We ran r2SCAN on Zr6FeCo5 (space group Cmmm, #65) and found that its formation energy is -0.3 eV/atom.
When C9H12O5 (space group P-1, #2) is calculated with r2SCAN+rVV10, the formation energy is -0.4 eV/atom.
When K2Cu5(OH)4Cl8·2H2O (space group Pc, #7) is calculated with r2SCAN, the formation energy is -1.1 eV/atom.
When NaPbIF2 (space group Cmcm, #63) is calculated with r2SCAN, the formation energy is -2.2 eV/atom.
When Y2Zn15Al2 (space group R-3m) is calculated with r2SCAN, the formation energy is -0.3 eV/atom.
We ran r2SCAN+rVV10 on Tl2PtAs2S6 (space group P-3, #147) and found that its formation energy is -0.3 eV/atom.
When RbMg2Cd2Sb3 (space group P-4m2, #115) is calculated with r2SCAN+rVV10, the formation energy is -0.4 eV/atom.
We ran r2SCAN on Hf2Fe9Al8 (space group R-3m, #166) and found that its formation energy is -0.3 eV/atom.
We ran r2SCAN on Sr2Rh4Sn3As (space group P-4m2, #115) and found that its formation energy is -0.7 eV/atom.
When CrZrTaO6 (space group P42nm) is calculated with r2SCAN+U, the formation energy is -3.2 eV/atom.
When KAcCuO3 (space group C2/m, #12) is calculated with r2SCAN, the formation energy is -2.2 eV/atom.
When Au2ZnSn2 (space group P2_1/m, #11) is calculated with r2SCAN, the formation energy is -0.1 eV/atom.
When Y6As2P3S (space group C2/m, #12) is calculated with r2SCAN, the formation energy is -2.0 eV/atom.
We ran r2SCAN on SrNi2Sn (space group Pmma) and found that its formation energy is -0.3 eV/atom.
When Cs2Ce2SnS6 (space group C2/m, #12) is calculated with r2SCAN+rVV10, the formation energy is -1.6 eV/atom.
When Sc2CoRh (space group P4/mmm, #123) is calculated with r2SCAN, the formation energy is -0.7 eV/atom.
We ran r2SCAN+rVV10 on C6H6KLiO7 (space group P-1) and found that its formation energy is -1.0 eV/atom.
We ran r2SCAN on Y4CS2 (space group Cmmm) and found that its formation energy is -1.5 eV/atom.
When NaNp2S3 (space group Immm, #71) is calculated with r2SCAN, the formation energy is -1.9 eV/atom.
When BaRh2Zn (space group R-3m, #166) is calculated with r2SCAN, the formation energy is -0.4 eV/atom.
When PbSnGeCl6 (space group P4_2nm, #102) is calculated with r2SCAN+rVV10, the formation energy is -1.1 eV/atom.
When C30H36Br2N2O4 (space group P-1) is calculated with r2SCAN+rVV10, the formation energy is -0.2 eV/atom.
We ran r2SCAN on LaSbS3 (space group Pnma) and found that its formation energy is -1.4 eV/atom.
When Fe6RhSi (space group P4/mmm, #123) is calculated with r2SCAN, the formation energy is -0.1 eV/atom.
We ran r2SCAN on Ni6In2C (space group Fm-3m, #225) and found that its formation energy is -0.1 eV/atom.
We ran r2SCAN on HfFeGa5 (space group P4/mmm) and found that its formation energy is -0.3 eV/atom.
We ran r2SCAN on Nb6MoPt (space group Pm-3, #200) and found that its formation energy is -0.2 eV/atom.
We ran r2SCAN+rVV10 on BaYAuSe2S (space group Cmcm, #63) and found that its formation energy is -1.8 eV/atom.
When BaCuZn (space group C2/m, #12) is calculated with r2SCAN, the formation energy is -0.1 eV/atom.
When La3Mg3AuTl2 (space group P-62m, #189) is calculated with r2SCAN, the formation energy is -0.6 eV/atom.
When Ba2ZnSb2 (space group Cmc2_1, #36) is calculated with r2SCAN+rVV10, the formation energy is -1.0 eV/atom.
When EuLuF5 (space group C2/c) is calculated with r2SCAN, the formation energy is -4.3 eV/atom.